Calculated properties

[TASK] extra O atom at an interstitial site near the amorphous HfO₂/amorphous Al₂O₃ interface, 3.2 Å inside amorphous HfO₂ from interface 2, 1×Al + 1×Hf + 1×O bonding in charge state +2, 1×Al + 2×Hf in charge state -2 (remark: one site in one model; a metastable level in HSE06; the glass itself may hold the carrier; its depth differs with its charge; the same calculation in HSE06 missed its lab check): E(-1/-2) − EV, with EV of amorphous HfO₂ = 0.61 eV
[RPBE//r²SCAN+rVV10] Si₃N₄(0001) (β phase) covered by NH₂ at 6.0 per nm² and NH at 6.0 per nm², etch step (*N)2SiF2 + HF(g) + NH3(g) → (*N)SiF3 + *NH + NH3(g) (HF breaking the Si-N back bond, with NH3 as the proton's relay; once the site has reacted with 1 HF; the site also has a dative bond to *NH2), surface unit cell of 1.50 nm² (remark: not checked against measurements): ΔEco-ads of the two molecules prior to reaction (negative means binding) = -0.80 eV, reaction energy ΔE = E(separated products) − E(separated reactants) = 0.36 eV, reaction energy from the separated reactants to the adsorbed products, before desorption = 0.30 eV
[RPBE//rev-vdW-DF2] reaction Mo(N(CH3)2)4* → Mo(N(CH3)2)3* + N(CH3)2* on Si-terminated tetragonal MoSi2(112) (remark: this method puts whole depositions too far uphill): ΔEr (each adsorbed species calculated separately) = -2.77 eV
[rev-vdW-DF2] the reaction HN(CH3)2* → N(CH3)2* + H* on Al-terminated γ-TiAl(110) precovered with 17.5 Al per nm², 1.37 nm² cell: dTS(N-H), breaking bond = 1.59 Å, imaginary frequency of the transition state (magnitude, rigid slab) = 864 1/cm, net Bader charge on the adsorbate in the activated complex = -1.02 e, ZPVE correction to the forward barrier height = -0.26 eV
[DD-r²SCAN] cubic diamond (carbon), Pt substitutional, lowest-energy configuration for each charge state (remark: the spin is unsure): P_min (q = 0), lowest principal value of the elastic dipole tensor Pij (P > 0 for expansion) = 29.7 eV, P2 (q = 0), elastic dipole tensor eigenvalue with P1 ≤ P2 ≤ P3 (positive for expansion) = 30.8 eV, largest eigenvalue of the defect force-dipole tensor at charge 0 (positive when the defect expands the lattice) = 66.4 eV
[r²SCAN on HSE06 geometries] rutile titanium(IV) oxide (space group P4₂/mnm, no. 136), F–F defect pair (F_O–F_O), charge +1, spin 1/2, about C1 symmetry, nucleus: F with 3 Ti at 2.12 to 2.14 Å, part of the defect, 6.78 Å from the atom with the most spin (remark: this charge is never the stable one): spin-up minus spin-down electron count in the atom's Voronoi cell = 0.000 electrons
[PBEsol ΔSCF on r²SCAN geometries] wurtzite GaN (space group P63mc), Cd on Ga's site next to Sn on Ga's site, charge 0, atom: Sn with 4 N at 2.01 to 2.05 Å, part of the defect (remark: such values missed their lab check, which had only other elements): Sn 3d binding energy minus that of tin substituting for gallium in charge state +1 = -0.49 eV
[HSE06 (partly with r²SCAN force constants) + T-matrix and Boltzmann transport] beta-Ga2O3 (space group C2/m), Gd on Ga's site, octahedral Ga site, neutral, 1e20 defects/cm³ (remark: the same calculation in r2SCAN missed its lab check; the longest shear waves are probably too slow): defect contribution to the mean phonon scattering rate at 1 THz = 0.64 ns⁻¹
[rev-vdW-DF2//r²SCAN+rVV10] hydroxyl-covered MgO(111) with a starting bridging OH coverage of 13.1 nm⁻², after ligand exchange of 6.6 OH per nm² for F, reaction OH(surface) + HF(g) → F(surface) + H2O(g), surface unit cell of 0.92 nm² (remark: not checked against measurements): coverage-averaged reaction energy, 0 → this coverage = -0.82 eV, ΔEr averaged over the coverage interval starting at 3.3 nm⁻² and ending at this coverage = -0.75 eV
[harmonic transition-state theory on r²SCAN+rVV10//rev-vdW-DF2] SiH₂I₂(ads) → SiHI₂(ads) + H(ads) on Si-terminated NbSi₂(101̄2), CH₃-precovered at 7.8 nm⁻², 1.53 nm² surface supercell (remark: the same calculation in rev-vdW-DF2 missed its lab check on clean surfaces' barriers; the surface itself rearranges; an adsorbed state may be short-lived; it may split as it lands; the layer rearranges into a higher form than its reference, and a lower one may exist; may include a further rebuilding of the surface): lg(k_fwd/s⁻¹) at 200 °C = 0.6, lg(k_fwd/s⁻¹) at 300 °C = 2.6, lg(k_fwd/s⁻¹) at 400 °C = 4.1
[harmonic transition-state theory on optB88-vdW//rev-vdW-DF2] the reaction SiHCl3* → SiHCl2* + Cl* on Si-terminated IrSi(011) (axes b < a < c) precovered with 2.5 CH2CHCH2 per nm², 1.57 nm² cell (remark: the same calculation in rev-vdW-DF2 missed its lab check on clean surfaces' barriers; the barrier may be too high, as the path starts above the reactants' lowest state; the layer rearranges into a higher form than its reference, and a lower one may exist; the saddle is mainly another motion than the bond's breaking; further bonds break past the saddle): lg(k_fwd/s⁻¹) at 200 °C = 5.6, lg(k_fwd/s⁻¹) at 300 °C = 6.7, lg(k_fwd/s⁻¹) at 400 °C = 7.5, log10(k_rev/s⁻¹) at 300 °C, per site at unit coverages = -0.6, log10 of the unblocked reaction probability per gas-surface encounter at 300 °C (no blocking by the layer) = -5.0
[G0W0@ωB97X-D3(BJ)//ωB97X-D3(BJ)] gaseous Rh(allyl)(CO), name: (allyl)(carbonyl)rhodium (remark: not checked against measurements): electron binding energy of occupied level 7, numbered downward from the highest with degenerate levels taken together = 13.4 eV, electron binding energy of occupied level 8, numbered downward from the highest with degenerate levels taken together = 13.8 eV, electron binding energy of occupied level 9, numbered downward from the highest with degenerate levels taken together = 15.0 eV, electron binding energy of occupied level 10, numbered downward from the highest with degenerate levels taken together = 15.2 eV, electron binding energy of occupied level 11, numbered downward from the highest with degenerate levels taken together = 16.6 eV, electron binding energy of occupied level 12, numbered downward from the highest with degenerate levels taken together = 18.4 eV
[PBE0-D3(BJ)/SMD//B3LYP-D4 with 12 explicit outer waters] the aqueous equilibrium [Co(C2H7NO)(H2O)4]³⁺ ⇌ [Co(C2H6NO)(H2O)4]²⁺ + H⁺, ligand, in any protonation state: ethanolamine (remark: the same calculation in ωB97M-V/SMD missed its lab check; the method's mean absolute error on like measurements is 2.2 log units): acid dissociation constant (pKa) at 25 °C = 1.6
[r²SCAN ΔSCF on r²SCAN+rVV10 geometries] uncovered (110) face of molybdenum, surface Mo atom (bonded to 10 Mo, and to N and Mo of the adsorbate; 0.1 Å above the adsorbate-free surface's top heavy atom; one of 2 alike) beside intact adsorbed Mo(NMe2)4, 0.89 nm⁻² coverage (remark: its lab check passed, but had no case like this; partly dissociated, with a bond stretched by over 18%): Mo 3d5/2 core-level binding energy relative to EF (calibrated against one experimental peak) = 227.84 eV, Mo 3d5/2 relative binding energy (substrate line set to zero) = -0.05 eV, initial-state part of BE(Mo 3d5/2) − BE(substrate Mo 3d5/2) = 0.01 eV, ΔBE_final(Mo 3d5/2) vs. substrate peak = -0.06 eV
[r²SCAN+rVV10] w-ZnO:Ca with Ca at 8.33% of cation sites, (0001)-oriented film at -1% epitaxial strain, biaxial, one Zn₄₄Ca₄O₄₈ special quasirandom structure, uniform switching through the hexagonal layered (h-BN-type) phase: average displacement of the anions with respect to the cations = 1.292 Å, effective charge per anion over the polarization reversal path = -1.98 e
[ωB97M-V/SMD//B3LYP-D4] second intermediate in the aqueous cleavage of the Si-O bond of Si(OSiH3)(OH)F-OSiH3 (a cluster model of SiO2) by two HF, 3 further explicit waters, etchant at 1 mol/L, its parts already together, associative path; at this point: adduct: Si-O WBO (bond to leaving group) = 0.41, net atomic charge of the silicon centre from intrinsic atomic orbitals = 1.98 e, IAO-derived partial atomic charge on the O being displaced = -0.85 e